DFT results

## Cs₂I₃BrF₂ [I4mm, tetragonal]
r²SCAN results
atomic volume: 38.0 A^3/atom

## Ta2WMoC4 [P3m1]
r²SCAN results
atomic volume: 10.9 A^3/atom

## Ru3PtZn [C2/c]
HSE results
atomic volume: 13.7 A^3/atom

## Nb2V3Al [R-3m]
mBEEF results
atomic volume: 15.0 A^3/atom